DFT results

## CaTiPt2Sn (space group I-4m2, tetragonal), same cell size and shape as CaTiPt2Al
r2SCAN results
average nearest-neighbor distance: 2.671 Å
avg. NN distance at the Sn site (4 neighbors): 2.605 Å

## Ti2RhC (space group P63/mmc), on the lattice of V2RhC
r2SCAN results
average nearest-neighbor distance: 2.183 Å
avg. NN distance at the Ti site (3 neighbors): 2.045 Å

## ordered In0.5Ga0.5YN2 (space group R3m, rhombohedral), +3.6% axial strain along [11-20] at fixed cross-section
r2SCAN results
average nearest-neighbor distance: 2.127 Å
minimum distance from Ga to its nearest neighbors: 1.934 Å
maximum first-shell bond length around gallium: 2.194 Å

## ordered Sc0.5Al0.5N (space group P3m1, trigonal), -2.4% biaxial strain parallel to (0001), zero out-of-plane strain
r2SCAN results
average nearest-neighbor distance: 1.927 Å
minimum distance from Sc to its nearest neighbors: 1.998 Å
maximum first-shell bond length around scandium: 2.127 Å

## B5N3PAs (space group Imm2, orthorhombic), shear strain of +2.25% between the [001] and [100] directions
HSE06 results
average nearest-neighbor distance: 1.707 Å
minimum distance from P to its nearest neighbors: 1.844 Å
maximum first-shell bond length around phosphorus: 1.892 Å

## HfZr2VN4 (space group Pmmm), on the lattice of HfZr2NbN4
r2SCAN results
average nearest-neighbor distance: 2.243 Å
avg. NN distance at the V site (6 neighbors): 2.277 Å

## AgGeP (space group R3m), on the lattice of AuGeP
r2SCAN results
average nearest-neighbor distance: 2.336 Å
avg. NN distance at the Ag site (2 neighbors): 2.385 Å

## CaAgZnAl2 (space group Imm2, orthorhombic), same cell size and shape as SrAgZnAl2
PBEsol results
average nearest-neighbor distance: 2.716 Å
avg. NN distance at the Ca site (16 neighbors): 3.421 Å

## Cu2ZrP2 (space group P-3m1, trigonal), +4.5% axial strain along [0001] at fixed cross-section
r2SCAN results
average nearest-neighbor distance: 2.397 Å
minimum distance from P to its nearest neighbors: 2.315 Å
maximum first-shell bond length around phosphorus: 2.723 Å

## HfTaAlC (space group P-6m2, hexagonal), same cell size and shape as TiTaAlC
r2SCAN results
average nearest-neighbor distance: 2.327 Å
avg. NN distance at the Hf site (3 neighbors): 2.193 Å

## K2BaTa2O7 (space group I4/mmm, tetragonal), same cell size and shape as K2SrTa2O7
r2SCAN results
average nearest-neighbor distance: 2.136 Å
avg. NN distance at the Ba site (12 neighbors): 2.823 Å

## zincblende MgTe, +1.6% biaxial strain parallel to (001), zero out-of-plane strain
r2SCAN results
average nearest-neighbor distance: 2.827 Å
minimum distance from Te to its nearest neighbors: 2.827 Å
maximum first-shell bond length around tellurium: 2.827 Å

## Pb2MgSnSe4 (space group P2/m, monoclinic), same cell size and shape as Pb2CdSnSe4
r2SCAN results
average nearest-neighbor distance: 2.938 Å
avg. NN distance at the Mg site (6 neighbors): 2.870 Å

## ordered In0.25Ga0.25Al0.5P (space group Cm, monoclinic), -4.5% biaxial strain parallel to (001), zero out-of-plane strain
r2SCAN results
average nearest-neighbor distance: 2.311 Å
minimum distance from In to its nearest neighbors: 2.443 Å
maximum first-shell bond length around indium: 2.465 Å

## CsAgS (space group P-6m2, hexagonal), same cell size and shape as RbAgS
r2SCAN results
average nearest-neighbor distance: 2.857 Å
avg. NN distance at the Cs site (12 neighbors): 3.522 Å

## ordered CuLuS0.5Te1.5 (space group C2, monoclinic), same cell size and shape as Cu2In2STe3
r2SCAN results
average nearest-neighbor distance: 2.446 Å
avg. NN distance at the Lu site (4 neighbors): 2.773 Å